Calculated properties

When HfRuP in P$\bar{6}$2m is calculated with HSE (remark: not checked against measurements; the lattice has imaginary phonons at 295 K in one or more functionals), the Sharvin conductance per unit area through the (0001) plane is 0.527 ×10¹⁵ S/m², the Sharvin conductance per unit area through the (10$\bar{1}$0) plane is 0.285 ×10¹⁵ S/m², the Sharvin conductance per unit area through the (11$\bar{2}$0) plane is 0.285 ×10¹⁵ S/m², the Sharvin conductance per unit area through the (10$\bar{1}$1) plane is 0.474 ×10¹⁵ S/m² and the ⟨G/A⟩ in the ballistic limit, averaged over all plane normals is 0.388 ×10¹⁵ S/m².
When C15 Al2Sc in Fd-3m is calculated with GGA-PBEsol (remark: not checked against measurements), the Sharvin conductance per unit area through the (001) plane is 0.528 ×10¹⁵ S/m², the Sharvin conductance per unit area through the (110) plane is 0.545 ×10¹⁵ S/m², the Sharvin conductance per unit area through the (111) plane is 0.545 ×10¹⁵ S/m² and the ⟨G/A⟩ in the ballistic limit, averaged over all plane normals is 0.543 ×10¹⁵ S/m².